Within PBEsol, Ti2NbB4 (Immm) is found to have an E_form of -1.0 eV/atom.